| crystal | system | theory | remark | calculated zone-centre energy gap of the cell prior to the molecule's arrival [eV] | calculated Γ–Γ gap of the periodic cell at the reactant-complex geometry [eV] |
|---|---|---|---|---|---|
| amorphous Nb2O5 | reaction Nb-O + HF → Nb-F + H-O of one molecule with one Nb-O bond, at one 1.83 Å bond picked as typical, with the attacked Nb bonded to 5 O, and the leaving O to 2 Nb at an angle of 136° to the bond | PBE0-D3(BJ) on r2SCAN+rVV10 geometries | a learned potential made the glass | 5.09 | 5.08 |